DFT results

Formula	Space group	System	Method	Computed minimum direct band gap [eV]
In2CdF4	I4/mmm	+3.6% (001) biaxial strain	HSE06	1.864